Simulation summary

Within hybrid DFT (HSE06), an interstitial H atom paired with a Cl-for-O substitution in monoclinic ZrO2 in P2_1/c (charge -1, spin 1/2, on the O site with 3 Zr at a mean 2.09 Å, about C1 symmetry, nucleus: Cl with 1 H at 2.42 Å, 4 Zr at 2.44 to 2.85 Å and 3 O at 2.55 to 2.77 Å, part of the defect, 2.47 Å from the atom with the most spin) is found to have a ³⁵Cl nuclear quadrupole coupling constant e²qQ/h of 11.8 MHz, an asymmetry parameter η of 0.39, a local spin population from Voronoi analysis of 0.021 electrons, a N_s↑ − N_s↓ in the atom's PAW sphere of -0.001 electrons, a PAW-sphere p spin population of the atom of -0.004 electrons and an atomic d spin population ρ_d (PAW sphere) of 0.006 electrons.
Within PBEsol on HSE06 geometries, a Sc-for-Si substitution paired with a Cl-for-C substitution in 4H-SiC in P6_3mc (4H polytype, charge +1, spin 1/2, on the quasi-cubic site of C and the quasi-cubic site of Si, about Cs symmetry, nucleus: Cl with 3 Si at 2.24 to 2.53 Å and 1 Sc at 2.49 Å, part of the defect, 2.53 Å from the atom with the most spin) (remark: the sign means little, as η is near 1) is found to have a ³⁵Cl nuclear quadrupole coupling constant e²qQ/h of 14.7 MHz.